Calculated properties

formula & system & functional & remark & e²qQ/h for ⁶⁹Ga [MHz] & spin-up minus spin-down electron count in the atom's Voronoi cell [electrons] \\
\hline
wurtzite GaN & Mn–Ge defect pair (Mn$_{\mathrm{Ga}}$–Ge$_{\mathrm{Ga}}$), charge +1, spin 2, about C1 symmetry, nucleus: Ga with 4 N at 1.94 to 1.95 Å, 3.16 Å from the atom with the most spin & DD-PBE0 on HSE06 geometries & - & 2.92 & 0.012 \\
beta-Ga$_{2}$O$_{3}$ & Sb-for-Ga substitution (Sb$_{\mathrm{Ga}}$), charge +1, spin 1/2, on the Ga site with 6 O at a mean 2.00 Å, about Cs symmetry, nucleus: Ga with 4 O at 1.82 to 1.86 Å, 3.37 Å from the atom with the most spin, mean of 2 alike & DD-PBE0 on HSE06 geometries & this charge is never the stable one & 17.2 & 0.005 \\